First-principles data

At the GGA-PBEsol level, Cu3PTe4 [I-42m] (+1% biaxial strain in the (100) plane) shows a density of states within about 0.2 eV of the Fermi energy of 0.226 states/eV per atom, a total energy per atom referenced to zero strain of 0.968 meV atom⁻¹ and an average in-plane stress (tensile positive) of 0.652 GPa.

According to PBE+D3(BJ), TiReS4 [P-6m2] has a density of states within about 0.2 eV of the Fermi energy of 0.650 states/eV per atom, a spin polarization P close to the Fermi level of 32.24 % and a highest spin moment of any atom of 0.260 Bohr magnetons.